Calculations on the (0 1 0) facet of HfTiSi4 (space group Amm2) (7.2 Å thick layer) with GGA-PBE yield a work function of 4.58 eV.
With GGA-PBEsol, we obtain for the (11-20) facet of MnTiAsSb (space group P3m1) (7.5 Å thick layer) a work function of 4.42 eV.
With r²SCAN, we obtain for the (1 1 0) facet of FeGa (space group Pm-3m) (8.1 Å thick layer) a work function of 4.58 eV.
Calculations on the (10-10) facet of MoC (space group P63/mmc) (7.5 Å thick layer) with PW91 yield a work function of 4.59 eV. Experiment gives MoC (phase not stated) a work function of 3.8 eV.
With optB88-vdW, we obtain for the (11-20) facet of BaAg2Ga (space group R-3m) (4.6 Å thick layer) a work function of 2.85 eV.
Calculations on the (0 0 1) facet of monoclinic CuF2 (7.0 Å thick layer) with r²SCAN yield a work function of 7.53 eV.
Calculations on the (0 0 1) facet of Rh (space group Fm-3m) (11.5 Å thick layer) with GGA-PBE yield a work function of 5.08 eV. Experiment gives Rh (fcc, Fm-3m) a work function of 4.8 eV (photoelectric).
Calculations on a (001) slab of TiSi2 (~11 Å thick, outermost Ti replaced by V) with DFT-LDA yield a work function of 4.32 eV.
Calculations on the (110) surface of W2Cr5 (space group C2/m) (12.0 Å film) with r²SCAN (remark: doubtful) yield a work function of 4.48 eV.
With GGA-PBEsol, we obtain for the (10-11) surface of hcp Sc (space group P63/mmc) (5.0 Å film) a work function of 3.37 eV. Experimentally, Sc (hcp, P63/mmc) has a work function of 3.5 eV.
With GGA-PBE, we obtain for carbon on the phosphorus site (C(P)) in a sheet of Ge2PBr (biaxially strained in plane by +2%, doped at 1 in 8) a work function of 5.62 eV.
With DFT-LDA, we obtain for a two-dimensional (2D) nanosheet of PbSnSeS2 (remark: doubtful) a work function of 6.20 eV.
Calculations on the (1 0 0) facet of ZrVP (space group Pnma) (9.8 Å thick layer) with revPBE yield a work function of 4.14 eV.
With GGA-PBE, we obtain for a (001) slab of NaHg (~8 Å thick, outermost Hg replaced by Au) a work function of 3.14 eV.
Calculations on the (0 0 1) facet of pyrite-type PdSb2 (12.9 Å thick layer) with GGA-PBEsol yield a work function of 4.52 eV.
Calculations on the (0 1 0) facet of W3GeSi5 (space group Fmm2) (20.5 Å thick layer) with r²SCAN+SOC yield a work function of 4.24 eV.
Calculations on a two-dimensional (2D) nanosheet of FeNbSe4 (space group Cm) (3 monolayers) with r²SCAN+rVV10 (remark: doubtful) yield a work function of 5.04 eV.
Calculations on the (1 1 0) facet of TiGeSi (space group F222) (6.3 Å thick layer) with DFT-LDA yield a work function of 4.79 eV.
With GGA-PBEsol, we obtain for a sheet of TaWS2Se2 (space group Pm) (2 layers) (remark: doubtful) a work function of 5.55 eV.
Calculations on the (10-10) surface of SnGe (space group P-3m1) (11.1 Å film, hydrogen-capped) with GGA-PBE yield a work function of 4.45 eV.
With GGA-PBEsol, we obtain for the (1 0 0) facet of HfNiGeSi (space group Pmn21) (5.8 Å thick layer) a work function of 4.30 eV.
Calculations on the (110) surface of VFeSb (space group F-43m) (4.1 Å film) with DFT-LDA (remark: doubtful) yield a work function of 4.54 eV.
Calculations on a sheet of NbMoS4 (space group C2/m) (2 layers) with vdW-DF-C09 yield a work function of 6.06 eV.
Calculations on a (0001) slab of LaAu3 (~7 Å thick, outermost La replaced by Cd) with GGA-PBEsol yield a work function of 4.68 eV.